Calculated properties

## (100) silicon with a 2×1 dimer reconstruction and every dimer atom singly H-terminated, etch step (*Si)2(*SiH)CH + HCl(g) → (*Si)(*SiH)CH2 + *SiCl (HCl breaking the C-Si back bond; C in place of the reacting Si atom), 1.18 nm² supercell
r2SCAN+rVV10 results
change in outward dipole moment per cell from the initial surface to the transition state: -0.24 e Å
Hirshfeld partial charge on the reacting silicon in the transition state: 0.14 e
Hirshfeld partial charge on the reacting carbon in the transition state: -0.21 e
Hirshfeld partial charge on the reacting chlorine in the transition state: -0.22 e
Hirshfeld partial charge on the reacting hydrogen in the transition state: 0.02 e
change in the slab's outward dipole per simulation cell from the unreacted surface to the products before desorption: -0.08 e Å